crystal & symmetry & system & method & remark & result \\
\hline
the reaction CH3CH2OH* → CH3CH2O* + H* on Ru(0001) precovered with 1.9 (Cp) per nm² & - & 1.59 nm² cell & RPBE//rev-vdW-DF2 & the reactant is unbound in this method, so this means little & energy barrier for the surface reaction from the adsorbed initial state 0.57 eV \\
Ruddlesden-Popper Sr5Ti4O13 & - & (001) film at -2% biaxial strain, space group Ccce & r²SCAN+rVV10 & not checked against measurements & mean bond distance around Sr 2.678 Å; shortest Sr–ligand distance 2.493 Å; effective coordination number of Sr 10.2; greatest distance of any Sr atom from its ideal site 0.04 Å; mean bond distance around Ti 1.937 Å; shortest Ti–ligand distance 1.911 Å \\
the reaction AlCl3* → AlCl2* + Cl* on Al/Ni-terminated NiAl(110) precovered with 7.5 Cl per nm² & - & 0.94 nm² cell & optB88-vdW//rev-vdW-DF2 & the same calculation in rev-vdW-DF2 missed its lab check on clean surfaces' barriers; the barrier may be too high, as the path starts above the reactants' lowest state; the saddle has no imaginary mode on a rigid slab; any barrier to entering the layer is left out & transition-state energy referenced to the vapour-phase reactant 0.35 eV \\
loss of F⁻ from gaseous MoF5(OH)⁻ to give MoF4(OH) & - & - & ωB97M-V//ωB97X-D3(BJ) & not checked against measurements & E_diss at 0 K 3.89 eV \\
the gas-phase reaction Rh(iPr-amd)(chd) → Rh(chd) + iPr-amd & - & chd: 1,3-cyclohexadiene, iPr-amd: N,N'-diisopropylacetamidinato & r²SCAN-D4//PBE0-D3(BJ) & not checked against measurements; a structure keeps a stray imaginary mode & bond dissociation enthalpy at 298 K 412.9 kJ mol⁻¹ \\
vitreous CaMgSi2O6 & - & reaction Si-O + H2O → Si-OH + H-O of one molecule with one Si-O bond, at one 1.91 Å bond picked for a low product, with the attacked Si bonded to 5 O, and the leaving O to 2 Si and 1 Mg at angles of 93° and 138° to the bond & PBE0-D3(BJ) on r²SCAN+rVV10 geometries & a learned potential made the glass; the highest of 2 saddles & computed Γ-point band gap of the cell at the transition state 6.57 eV \\
amorphous SiBCN (hydrogen content 8 at.%, cell composition Si28B24N54C8H10) & - & one HF molecule, at one cell's lowest site, centred 2.56 Å from the nearest atom of the undisturbed glass, closest contact H to N 1.70 Å & r²SCAN+rVV10 & not checked against measurements; the glass is a bond-switching model; for the intact gas, which may also react with the glass & energy of solution from the gas phase (negative if energetically favourable) -0.78 eV; zero-point energy correction to the solution energy 0.06 eV \\
a-SiO2 (4.1 OH/nm²) & - & reaction O-H* + Hf(NMe2)4 → O-Hf(NMe2)3* + HNMe2 (Hf(NMe2)4 = tetrakis(dimethylamido)hafnium) at a full inhibitor layer of butyltrihydroxysilane (bound by Si(nBu)(OH)3 + H* → SiC4H11O2* + H2O; 2.8 per nm²), less one molecule per cell,, 1.45 nm² cell, gas at 10 Pa & transition-state theory on r²SCAN+rVV10 & not checked against measurements; from a constrained structure, not a true saddle; one patch of a glass that a learned potential made; the slab has a lower form; with estimated vibrations & log10 of the net rate per site in s⁻¹ at 150 °C, ignoring competing reactions 4.1; log10 of the net rate per site in s⁻¹ at 250 °C, ignoring competing reactions 4.1; log10 of the net rate per site in s⁻¹ at 350 °C, ignoring competing reactions 4.0 \\
interstitial Ga in a-SiCN:H with 21 at.% H & - & charge +3, Fermi level at mid-gap, mean over cells' lowest sites & DD-PBE0 on r²SCAN geometries & not checked against measurements; the glass is a bond-switching model; the guest binds to a flaw of the glass in some cells; the glass settled further in some cells & solution energy (atomic Ga reference) -0.34 eV \\
the reaction H2O* + Cl* → HCl* + OH* on Si-terminated MnP-type RhSi(011) (axes b < a < c) & - & - & harmonic transition-state theory on RPBE//rev-vdW-DF2 & - & log10 kb (s⁻¹ per site, unit coverages) at 300 °C 10.0 \\
CH3I on tetragonal WSi2(112) with Si termination & - & - & r²SCAN+rVV10//rev-vdW-DF2 & the same calculation in rev-vdW-DF2 missed its lab check on binding energies & ΔG of adsorption at 200 °C and a pressure of 10 Pa, harmonic adsorbate model 0.49 eV; ΔG of adsorption at 300 °C and a pressure of 10 Pa, harmonic adsorbate model 0.71 eV; ΔG of adsorption at 400 °C and a pressure of 10 Pa, harmonic adsorbate model 0.92 eV \\
copper & No. 225 & random substitution of copper by aluminum, 12.0 per 100 lattice sites & PBEsol & - & typical nearest-neighbor distance d(Al–Al) 2.73 Å; typical shortest Al–Cu distance for each Al atom 2.50 Å; typical nearest-neighbor distance d(Cu–Cu) 2.51 Å \\
SiH3(NMe2) adsorbed on hydroxylated monoclinic HfO2(-111), with 2.3 terminal OH and 2.3 bridging OH per nm² & - & coverage 0.76 per nm², intact & r²SCAN+rVV10 & - & surface deformation energy 1.38 eV; E(adsorbate in adsorbed geometry) − E(relaxed free adsorbate) 2.59 eV; interaction energy between the deformed adsorbate and the deformed surface -5.50 eV; dispersion component of the adsorption energy from the nonlocal correlation functional -0.55 eV \\
isolated system of one neutral chromium atom and one neutral germanium atom & - & lowest electronic state found, relative to the separate atoms & scalar-relativistic PBE0 & not checked against measurements & interaction energy ΔE_int at 0.6 Å 679.3 eV; interaction energy ΔE_int at 0.7 Å 404.3 eV; interaction energy ΔE_int at 0.8 Å 252.6 eV; interaction energy ΔE_int at 0.9 Å 159.4 eV; interaction energy ΔE_int at 1 Å 100.9 eV; interaction energy ΔE_int at 1.1 Å 64.17 eV \\
reaction in which OH⁻, accompanied by N(CH3)4⁺, splits the Si–N bond of the silicon nitride model fragment Si(OH)3-NHSiH3 in an aqueous medium & - & 3 further explicit waters, etchant at 1 mol/L, its parts already together, associative path & r²SCAN-D4/SMD//B3LYP-D4 & this method missed its lab check & Gibbs free energy of the reactant complex relative to the separated reactants at 25 °C -25.3 kJ mol⁻¹; Gibbs free energy change at 25 °C from the separated reactants to transition state 1 (Si-O bond-forming step) 30.2 kJ mol⁻¹; relative Gibbs energy of intermediate 1 (adduct, 25 °C, separated reactants = 0) 4.0 kJ mol⁻¹; TS2 free energy referenced to the free reactants (H-transfer step, T = 25 °C) 29.7 kJ mol⁻¹; ΔG of the second intermediate vs. separated reactants (adduct, 25 °C) 25.8 kJ mol⁻¹; free energy of the product complex with respect to the isolated reactants at 25 °C -49.1 kJ mol⁻¹ \\
H-covered Pt(111) at a coverage of 7.5 H atoms/nm², starting from the clean surface & - & reaction H(g) → H(surface), 0.80 nm² cell & RPBE//r²SCAN+rVV10 & r2SCAN+rVV10 missed its lab check; r2SCAN+rVV10's magnetism here may be an artefact & average ΔE of reaction over the coverage range from zero to the present coverage -2.60 eV \\